First-principles data

When one Si atom on free-standing graphene with a six-atom hole (one ring) (at the transition state for passing through) is calculated with HSE06-D3(BJ) on r2SCAN+rVV10 geometries (remark: the top is no saddle, but the path's highest minimum; the spin state depends on the k-mesh), the net spin magnetic moment μ_s is 0.00 μ_B, the largest absolute site moment pointing against the main moment, in its PAW sphere is 0.57 μ_B and the largest absolute atomic moment inside the PAW augmentation sphere is 0.58 μ_B.
We ran RPBE//r2SCAN+rVV10 on the etch step *Ga + *AsH2 + HBr(g) → *Ga-Br + AsH3(g) (HBr turning AsH2 into AsH3; once the site has reacted with 1 HBr) on GaAs(110), with one OH on each top Ga and one H on each top As (1.35 nm² cell) (remark: not checked against measurements; other bonds change too; the surface is metastable, as it has a lower form) and found that its overall reaction energy at the most favorable site found, separated reactants to separated products is 0.19 eV.